Simulation summary

Compound	Space group	System	Theory	Remark	Result
alpha-Al2O3	R-3c, rhombohedral	P interstitial (P_i)	HSE06	a lower state may be missing; not converged with the cell's size; an unsure finite-size correction; the host's gap may be too narrow; this method missed its lab check	transition level ε(4+/5+) measured from the VBM 1.61 eV; transition level ε(4+/5+) measured down from the CBM 6.50 eV
P on S's site in free-standing monolayer 1T-PtS2	-	-	r2SCAN+rVV10	such values missed their lab check	transition level ε(0/+) measured from the VBM 0.04 eV; transition level ε(0/+) measured down from the CBM 2.02 eV; defect level ε(+1/0) with respect to the vacuum level -6.64 eV; transition level ε(−/0) measured from the VBM 1.23 eV; transition level ε(−/0) measured down from the CBM 0.83 eV; defect level ε(0/-1) with respect to the vacuum level -5.45 eV